Crystal; Symmetry; Functional; Result
Al4HgIn3Zn4; I4mm, #107; r²SCAN; "crystal density 6.715 g cm⁻³; ⟨dNN⟩ 2.675 Å; lattice parameter along the a axis 5.679 Å; c-axis length 14.02 Å; average distance d_avg from In to the 13 nearest atoms 3.170 Å; average distance d_avg from Hg to the 13 nearest atoms 3.176 Å"
InK2Cl5; C2, #5; HSE; "crystal density 2.129 g cm⁻³; ⟨dNN⟩ 2.640 Å; lattice parameter along the a axis 13.51 Å; unit-cell edge length b 6.300 Å; c-axis length 8.210 Å; angle β between the conventional lattice vectors a and c 124.3 degrees"